Ca2Fe3CoSi4 (#21)
functional: PBEsol+SOC
remark: doubtful: it includes the strain energy of another functional's geometry
formation energy referenced to the I4/mmm phases of CaFe2Si2 and CaCo2Si2: 0.598 meV/atom